First-principles data

| compound | space group | case | experiment | functional | remark | highest phonon wavenumber at q = 0 (without LO–TO splitting) [cm-1] |
|---|---|---|---|---|---|---|
| cubic AlWBa2O6 | Fm-3m | - | - | DFT (PBEsol) | without LO-TO splitting | 776 |
| trigonal MnCo2La6 | P-31m | - | - | DFT (PBEsol) | without LO-TO splitting | 137 |
| tetragonal Al4GaN2As3 | I-4m2 | - | - | HSE06 hybrid DFT | without LO-TO splitting | 575 |
| rhombohedral TaNi2LuO6 | R3 | - | - | CHGNet 0.3.0 (machine-learned potential) | without LO-TO splitting | 685 |
| rhombohedral Al3In2NP4 | R3m | - | - | PET-MAD-S 1.6 (machine-learned potential) | without LO-TO splitting | 713 |
| FePtNi4 | C2/m | - | - | MACE-MPA-0 (machine-learned potential) | without LO-TO splitting | 241 |
| monoclinic Ni5Cu5Co2 | C2/m | - | - | EAM (force field) | without LO-TO splitting | 304 |
| rhombohedral Cd4PbS3Se2 | R3m | - | - | PET-OMAD-S (machine-learned potential) | without LO-TO splitting | 276 |
| tetragonal Ag2CdMg3 | P4/mmm | - | - | SevenNet-0 (machine-learned potential) | doubtful: it relaxed to a cell whose proportions differ from the given one's by over 8%; without LO-TO splitting | 209 |
| Cs2LiFeCl6 | Fm-3m | - | - | SevenNet-l3i5 (machine-learned potential) | not the ground state; without LO-TO splitting | 318 |
| tetragonal Pt2ScY | P4/mmm | - | - | DFT (PBEsol) | without LO-TO splitting | 258 |
| ScMnPt2 | P4/mmm | - | - | SevenNet-0 (machine-learned potential) | without LO-TO splitting | 183 |
| tetragonal Ni4PtCo2Mn | P4/mmm | - | - | MACE-MPA-0 (machine-learned potential) | without LO-TO splitting | 232 |
| cubic NpP | Pm-3m | - | - | r2SCAN meta-GGA | doubtful; without LO-TO splitting | 153 |
| rhombohedral W4V9 | R-3m | - | - | PET-OMat-S (machine-learned potential) | without LO-TO splitting | 414 |
| AuBe5-type Ni5U | - | +4.5% biaxial strain parallel to (111), zero out-of-plane strain | - | DFT (PBEsol) | without LO-TO splitting | 353 |
| tetragonal OsNaCsO4 | I-4 | - | - | MACE-MPA-0 (machine-learned potential) | without LO-TO splitting | 857 |
| rhombohedral SnLa2BaO6 | R-3 | - | - | SG4 | without LO-TO splitting | 588 |
| monoclinic Si | C2/m | - | Si (Fd-3m): highest zone-centre phonon = 520 cm⁻¹ (Raman scattering) | r2SCAN meta-GGA | without LO-TO splitting | 542 |
| Cu2InGaS4 | I-42m | - | - | DFT (PBEsol) | without LO-TO splitting | 356 |
| tetragonal Pt3NbTa | P4mm | - | - | PET-OMat-S (machine-learned potential) | without LO-TO splitting | 222 |
| rhombohedral Mo3V3Sb2 | R32 | - | - | SevenNet-l3i5 (machine-learned potential) | without LO-TO splitting | 228 |
| MnMoCo6Ga4 | I4/mmm | - | - | SevenNet-0 (machine-learned potential) | without LO-TO splitting | 244 |
| rhombohedral GaBPAs | R3m | (0001) in-plane biaxial strain of +1.2% | - | PET-MAD-S 1.6 (machine-learned potential) | without LO-TO splitting | 698 |